Computed values

We ran PET-OMat-S (machine-learned potential) on SrNiGa$_{3}$ [I4mm] and found that its elastic constant C44 is 30.90 GPa and its Poisson's ratio (Hill average) is 0.306.

When KRhS$_{2}$ [C2/m] is calculated with DFT-PBEsol, the elastic constant C44 is 31.47 GPa, the Poisson's ratio (Hill average) is 0.278, the longitudinal speed of sound in a polycrystal is 5.310 km/s, the transverse speed of sound in a polycrystal is 2.944 km/s and the elastic Debye temperature is 361.3 K.

When Fe5Sn [P-3m1] is calculated with PET-OMat-S (machine-learned potential), the elastic constant C44 is 52.93 GPa, the Poisson's ratio (Hill average) is 0.316, the longitudinal speed of sound in a polycrystal is 4.744 km/s, the transverse speed of sound in a polycrystal is 2.462 km/s and the elastic Debye temperature is 348.6 K.

We ran DFT-PBEsol on HgSnSe [P3m1] and found that its elastic constant C44 is 19.09 GPa, its Poisson's ratio (Hill average) is 0.315, its longitudinal speed of sound in a polycrystal is 2.320 km/s, its transverse speed of sound in a polycrystal is 1.205 km/s and its elastic Debye temperature is 134.8 K.